Calculated properties

At the rVV10 level, BiUTe (space group P4/nmm, No. 129) shows a volume of 31 Å³/atom. According to hybrid DFT (HSE06), In3Ga2P5 (space group P4/mmm) (remark: doubtful: it includes the strain energy of another functional's geometry) has a formation enthalpy of 0.1 eV atom⁻¹. At the BEEF-vdW level, Ni<sub>7</sub>PdPt<sub>4</sub> (space group P-1, No. 2) (remark: doubtful: it includes the strain energy of another functional's geometry) shows a formation enthalpy of 0.0 eV atom⁻¹. According to DFT-PBEsol, CoAgAu5 (space group R3m) has a volume of 16 Å³/atom.